{"compound": "TaNbMo2P4", "space_group": "Pmm2", "method": "DFT-PBEsol", "resistivity at 300 K [μΩ cm]": 15.3}
{"compound": "HfZrTi2N4", "space_group": "Pmmm", "method": "DFT-PBEsol", "resistivity at 300 K [μΩ cm]": 20.1}
{"compound": "NiAs-type AuSn", "measured": "resistivity 10 μΩ cm (nickel arsenide structure, 298 K, approximate)", "method": "DFT-PBEsol", "resistivity at 300 K [μΩ cm]": 10.8}
{"compound": "tetragonal ZrWGeSi3", "space_group": "P4mm", "method": "DFT-r2SCAN", "resistivity at 300 K [μΩ cm]": 20.3}
{"compound": "cubic Ti2NbSn", "space_group": "Fm-3m", "method": "DFT-PBEsol", "resistivity at 300 K [μΩ cm]": 32.1}
{"compound": "TiMoP", "space_group": "Pmmn", "method": "DFT-PBEsol", "resistivity at 300 K [μΩ cm]": 48.1}
{"compound": "tetragonal CaAgPtGe2", "space_group": "I-4m2", "method": "DFT-r2SCAN", "resistivity at 300 K [μΩ cm]": 28.4}
{"compound": "Hf2Ti2CN3", "space_group": "P3m1", "method": "DFT-PBEsol", "resistivity at 300 K [μΩ cm]": 25.9}
{"compound": "orthorhombic Ti3CuB4", "space_group": "Pmmm", "method": "DFT-PBEsol", "resistivity at 300 K [μΩ cm]": 22.4}
{"compound": "HfNbC2", "space_group": "P-6m2", "method": "DFT-PBEsol", "resistivity at 300 K [μΩ cm]": 18.1}
{"compound": "orthorhombic RhCu3", "space_group": "Pmm2", "method": "DFT-PBEsol", "resistivity at 300 K [μΩ cm]": 8.9}
{"compound": "cubic RuAu3", "space_group": "Pm-3m", "system": "cell parameters taken from RuPt3", "method": "DFT-PBEsol", "resistivity at 300 K [μΩ cm]": 18.4}